r2SCAN+rVV10 gives the etch step *NH2 + *NH → *N + NH3(g) (NH3 forming from NH2 and a neighbouring NH; once the site has reacted with 3 HCl) on bare TiN(100) surface (1.16 nm² cell) (remark: not checked against measurements; its electronic state is in doubt; the initial surface may have a lower form; the reference surface relaxed to a lower form) a ΔE_rxn (to adsorbed products) of -1.09 eV. optB88-vdW//rev-vdW-DF2 gives the reaction Si3H8* → SiH3SiH2* + SiH3* on Ni/Si-terminated NiSi(111) precovered with 1.9 dmap per nm² (1.54 nm² cell, dmap: 1-dimethylamino-2-propoxide) (remark: not checked against measurements; an adsorbed state may be short-lived; it may split as it lands; the layer has a lower arrangement that the search missed) an energy change of the surface reaction, each species adsorbed on its own of -1.04 eV. r2SCAN+rVV10//rev-vdW-DF2 predicts that the reaction Rh(hfac)* → Rh(CF3C(O)CC(CF3)O)* + H* on Rh(100) (hfac: hexafluoroacetylacetonate) (remark: this method puts whole depositions too far uphill; a bond is so stretched that an adsorbate may be little more than its pieces; a ligand is bound by another atom than usual) has an energy change of the surface reaction, each species adsorbed on its own of -0.29 eV. r2SCAN+rVV10//rev-vdW-DF2 gives Ni(PF3)* → Ni* + PF3* on the Al-terminated (100) surface of NiAl (remark: this method puts whole depositions too far uphill) an energy change of the surface reaction, each species adsorbed on its own of -0.32 eV. r2SCAN+rVV10//rev-vdW-DF2 gives the elementary step CHCHCHCHCCH* + * → CHCHCCHCCH* + H* on Ir(100) (remark: not checked against measurements) an energy change of the surface reaction, each species adsorbed on its own of -0.19 eV. r2SCAN+rVV10//rev-vdW-DF2 gives the reaction Al(CH3CH(CH2)CH3)(Cp)* → Al(Cp)* + CH3CH(CH2)CH3* on Al-terminated D023-ZrAl3(110) (remark: this method puts whole depositions too far uphill) an energy change of the surface reaction, each species adsorbed on its own of -0.14 eV. HSE06-D3(BJ)//r2SCAN+rVV10 with a ωB97M-V cluster correction predicts that the etch step (*N)2(*NH)SiF + HF(g) + H2O(g) → (*N)2SiF2···*NH2 + H2O(g) (HF adding across the Si-N back bond (to *NH), with H2O as the proton's relay; biaxially strained by -4%) on β-Si3N4(0001) slab capped with 6.0 NH2/nm² and 6.0 NH/nm² (1.38 nm² cell) (remark: not checked against measurements; other bonds change too) has an energy of reaction for infinitely separated reactants and products of 0.38 eV, a final-state energy relative to the separated reactants (products still adsorbed) of 0.00 eV and a desorption energy E_des of the volatile product of 0.38 eV. r2SCAN+rVV10//rev-vdW-DF2 predicts that the step HCOOH* → HCOO* + H* on p-cymene-precovered Ru(0001) (0.6 p-cymene/nm²) (1.59 nm² cell, cymene: p-cymene) (remark: not checked against measurements) has an energy change of the surface reaction, each species adsorbed on its own of -1.23 eV. optB88-vdW//rev-vdW-DF2 predicts that the reaction Ta((CH3)3CN)(N(CH3)2)3(NH)* → Ta((CH3)3CN)(N(CH3)2)2(NH)* + N(CH3)2* on N-terminated ε-TaN(10-11) (remark: this method puts whole depositions too far uphill) has an energy change of the surface reaction, each species adsorbed on its own of -1.45 eV. rev-vdW-DF2 gives the reaction Ni(iPr-amd)2* + H* → Ni(iPr-amd)* + HiPr-amd* on Al-terminated Ni2Al3(10-11) (HiPr-amd: N,N'-diisopropylacetamidine, iPr-amd: N,N'-diisopropylacetamidinate) (remark: this method puts whole depositions too far uphill) an energy change of the surface reaction, each species adsorbed on its own of -0.66 eV. r2SCAN+rVV10 gives the reaction SiH2Cl2(g) → SiHCl2* + H* (dissociative adsorption; SiHCl2 goes to the B atom and H to the Ge atom) at the two atoms of one dimer (bare Ge and bare B) on clean Ge(001)-2×1 (2.56 nm² cell) (remark: not checked against measurements; one fragment hasn't reached its own site; other bonds change too) a reaction energy with the separated reactants as the zero of energy, to the product of -1.45 eV. optB88-vdW//rev-vdW-DF2 gives the reaction Mo(C6H6)* → Mo(cyclo[CCHCHCHCHCH])* + H* on Mo/Si-terminated tetragonal MoSi2(110) (remark: this method puts whole depositions too far uphill) an energy change of the surface reaction, each species adsorbed on its own of 0.53 eV. rev-vdW-DF2 gives adsorbed Si2H6 reacting with adsorbed I to give adsorbed SiH3SiH2 plus adsorbed HI on the Si-terminated (10-12) surface of NbSi2 precovered with 5.2 I per nm² (1.53 nm² cell) (remark: not checked against measurements; the surface itself rearranges; an adsorbed state may be short-lived; the layer rearranges into a higher form than its reference, and a lower one may exist) an energy change of the surface reaction, each species adsorbed on its own of 0.46 eV. r2SCAN+rVV10 predicts that the reaction Si-CH3 + H2S → Si-SH + CH4 of one molecule with one Si-CH3 bond in hydrogenated amorphous SiC with 42 atomic percent hydrogen (simulated as Si40C44H60) (at one 1.88 Å bond picked as typical, with the attacked Si bonded to 4 C, and the leaving C to 3 H and 1 Si at angles of 106°, 108° and 120° to the bond) (remark: this method missed its lab check on reaction energies; the glass is a bond-switching model) has a ΔE_rxn (vs. free molecule + empty glass, by-product removed to the gas phase, negative = favourable) of -0.86 eV. optB88-vdW//rev-vdW-DF2 gives MoCl5(a) → MoCl4(a) + Cl(a) on the Mo(321) surface with a preadsorbed chlorine density of 7.2 atoms/nm² (1.11 nm² cell) (remark: this method puts whole depositions too far uphill; the layer rearranges into a higher form than its reference, and a lower one may exist; an adsorbed state may be short-lived; it may split as it lands) an energy change of the surface reaction, each species adsorbed on its own of -1.79 eV. RPBE//r2SCAN+rVV10 predicts that the etch step (*Ge)3GeI + I2(g) → (*Ge)2GeI2 + *GeI (I2 breaking the Ge-Ge back bond) on Ge(111) with one H on each top Ge atom (1.25 nm² cell) (remark: not checked against measurements; a ligand bridges two atoms, which the equation doesn't show; other bonds change too) has a reaction energy with the separated reactants as the zero of energy of 1.85 eV.